Simulation summary

We ran r2SCAN+rVV10 on Al4SbAs3 in P-43m and found that its nearest neighbours (Al–As) is 2.48 Å and its nearest neighbours (Al–Sb) is 2.60 Å.
We ran DFT (r2SCAN) on Sr2CuTeO6 in I4/m and found that its nearest neighbours (Te–O) is 1.92 Å, its nearest neighbours (Cu–O) is 1.97 Å and its nearest neighbours (Sr–O) is 2.63 Å.
When orthorhombic Zn₃HgTe₄ in No. 31 is calculated with r2SCAN+rVV10, the nearest neighbours (Zn–Te) is 2.62 Å and the nearest neighbours (Hg–Te) is 2.81 Å.
We ran DFT (r2SCAN) on Ruddlesden-Popper MoSr₂O₄ and found that its nearest neighbours (Mo–O) is 1.97 Å and its nearest neighbours (Sr–O) is 2.42 Å.
We ran DFT (r2SCAN) on monoclinic AgPO₃ in No. 14 and found that its nearest neighbours (P–O) is 1.49 Å and its nearest neighbours (Ag–O) is 2.37 Å.
We ran r2SCAN+rVV10 on RbTl2IrBr8 in P2/m and found that its nearest neighbours (Ir–Br) is 2.46 Å, its nearest neighbours (Tl–Br) is 2.99 Å and its nearest neighbours (Rb–Br) is 3.43 Å.
We ran r2SCAN+rVV10 on trigonal BiSb₂Te₃ in No. 164 and found that its nearest neighbours (Sb–Sb) is 2.93 Å, its nearest neighbours (Sb–Te) is 3.01 Å and its nearest neighbours (Bi–Te) is 3.05 Å.
We ran DFT (r2SCAN) on triclinic Eu₂CuS₂O₁₄Te₂ in No. 2 and found that its nearest neighbours (S–O) is 1.46 Å, its nearest neighbours (Te–O) is 1.88 Å, its nearest neighbours (Cu–O) is 1.91 Å and its nearest neighbours (Eu–O) is 2.39 Å.
We ran DFT (r2SCAN) on triclinic Sn₃In₄O₁₂ in No. 1 and found that its nearest neighbours (Sn–O) is 2.02 Å and its nearest neighbours (In–O) is 2.10 Å.
When CuIn3P2Te2 in P-4m2 is calculated with r2SCAN+rVV10, the nearest neighbours (Cu–Te) is 2.55 Å and the nearest neighbours (In–P) is 2.57 Å.
We ran DFT (r2SCAN) on tetragonal NbSiAs in No. 129 and found that its nearest neighbours (Si–Si) is 2.48 Å, its nearest neighbours (Nb–Si) is 2.67 Å and its nearest neighbours (Nb–As) is 2.69 Å.
When Sr2NiIr in R3m is calculated with r2SCAN+rVV10, the nearest neighbours (Ni–Ir) is 2.40 Å, the nearest neighbours (Sr–Ir) is 3.12 Å and the nearest neighbours (Sr–Ni) is 3.12 Å.
We ran r2SCAN+rVV10 on monoclinic SrSI in No. 12 and found that its nearest neighbours (S–S) is 2.13 Å, its nearest neighbours (Sr–S) is 3.00 Å and its nearest neighbours (Sr–I) is 3.30 Å.
When PbGd2Br2 in P-3m1 is calculated with r2SCAN+rVV10, the nearest neighbours (Gd–Br) is 3.00 Å and the nearest neighbours (Pb–Gd) is 3.07 Å.
When rhombohedral Mo₃N₂ in No. 166 is calculated with DFT (r2SCAN), the nearest neighbours (Mo–N) is 2.13 Å.
We ran DFT (r2SCAN) on cubic Rh₂MnLu in No. 225 and found that its nearest neighbours (Lu–Rh) is 2.76 Å and its nearest neighbours (Mn–Rh) is 2.76 Å.
We ran r2SCAN+rVV10 on triclinic Sn₂SeS₃ in No. 2 and found that its nearest neighbours (Sn–S) is 2.57 Å and its nearest neighbours (Sn–Se) is 2.68 Å.
When triclinic MnNa₂P₂O₇ in No. 2 is calculated with r2SCAN+U, the nearest neighbours (P–O) is 1.50 Å, the nearest neighbours (Mn–O) is 2.12 Å and the nearest neighbours (Na–O) is 2.28 Å.
We ran r2SCAN+U on monoclinic Fe₂Bi₅O₁₂ in No. 12 and found that its nearest neighbours (Fe–O) is 1.99 Å and its nearest neighbours (Bi–O) is 2.13 Å.
When pentlandite-type PdCo₈S₈ is calculated with DFT (r2SCAN), the nearest neighbours (Co–S) is 2.13 Å and the nearest neighbours (Pd–S) is 2.48 Å.
We ran r2SCAN+rVV10 on SbTe in P-3m1 and found that its nearest neighbours (Sb–Sb) is 2.92 Å and its nearest neighbours (Sb–Te) is 3.00 Å.
When zinc-blende MgTe is calculated with r2SCAN+rVV10, the nearest neighbours (Mg–Te) is 2.79 Å.
We ran DFT (r2SCAN) on RbTlSO4 in Cmcm and found that its nearest neighbours (S–O) is 1.48 Å, its nearest neighbours (Tl–O) is 2.84 Å and its nearest neighbours (Rb–O) is 2.94 Å.
We ran r2SCAN+rVV10 on InGa2PaBr8 in P2/m and found that its nearest neighbours (Pa–Br) is 2.69 Å, its nearest neighbours (Ga–Br) is 2.75 Å and its nearest neighbours (In–Br) is 3.13 Å.